Q: What does r²SCAN+rVV10 give for GeEt4 adsorbed on α-cristobalite SiO2(101) with 4.9 single silanols per nm² (coverage 0.61 per nm², intact)?
A: The deformation energy of the substrate is 0.08 eV, the adsorbate distortion energy is 0.02 eV, the interaction energy of the deformed adsorbate and surface is -0.71 eV and the dispersion component of the adsorption energy from the nonlocal correlation functional is -0.41 eV.